Simulation summary

r²SCAN gives theta-aluminium oxide a rms displacement at 298 K (Al, a) of 0.060 Å, a rms displacement at 298 K (Al, b) of 0.055 Å, a rms displacement at 298 K (Al, c) of 0.058 Å, a rms displacement at 298 K (O, a) of 0.065 Å, a rms displacement at 298 K (O, b) of 0.062 Å and a rms displacement at 298 K (O, c) of 0.064 Å.